{"compound": "GaInAg2Te4", "space_group": "#82", "method": "PBEsol", "frequency of the lowest Γ-point optical mode (negative values denote imaginary frequencies) [cm-1]": 30.68}
{"compound": "Mo2AlInO8", "space_group": "#164", "method": "HSE06", "theoretical direct band gap [eV]": 4.188}
{"compound": "TiZn", "space_group": "#187", "method": "HSE06", "DOS within ~0.2 eV of EF [states/eV per atom]": 0.571}
{"compound": "Os2B3", "space_group": "P63/mmc", "method": "PBEsol", "elastic modulus C33 [GPa]": 929.1, "elastic modulus C44 [GPa]": 227.3, "Poisson's ratio from the Hill-averaged bulk and shear moduli": 0.254, "polycrystalline P-wave velocity [km s⁻¹]": 6.718, "polycrystalline transverse sound velocity [km s⁻¹]": 3.860, "θD from elastic constants [K]": 602.3}
{"compound": "AgHg2GaTe4", "space_group": "I-42m", "system": "+2.4% biaxial strain in the (001) plane, other dimensions held", "method": "r2SCAN+D3(BJ)-ATM+SOC", "strain-induced change in total energy [meV/atom]": 10.53, "mean in-plane stress σ∥ (positive = tensile) [GPa]": 2.055}
{"compound": "TlKH2Br4", "space_group": "#97", "method": "r2SCAN+SOC", "volume [A^3/atom]": 27.8}
{"compound": "Sn2Ag", "space_group": "#58", "method": "AM05", "DOS within ~0.2 eV of EF [states/eV per atom]": 0.392}
{"compound": "NaLi2P", "space_group": "R3m", "method": "PBEsol", "enthalpy of formation [eV per atom]": -0.53}